First-principles data

Co8Fe3Cr (Cm, #8); MACE-MPA-0 (machine-learned potential) (remark: doubtful: the cell and its end members may not have kept one structure); energy of mixing ΔE_mix (reference states: CrCo2 and FeCo2, both in space group Cmcm): 8.707 meV/atom